According to rev-vdW-DF2, the band of the in-plane vibration of H bonded to three Ru (mixed with the up-and-down vibration of H bonded to three Ru; the higher in wavenumber of 2 such; 3 modes per cell) at the reacting site before the step SiH2* → SiH* + H* (earlier: SiH4 dissociates at its bond to H, then the fragment gives H to the face) on bare (0001)-oriented Ru (1.0 nm² cell) (remark: such values missed their lab check in r2SCAN+rVV10; one H had left the Si atom beforehand, which the equation doesn't show) has an intensity-weighted centroid of the harmonic frequencies of 737 cm-1.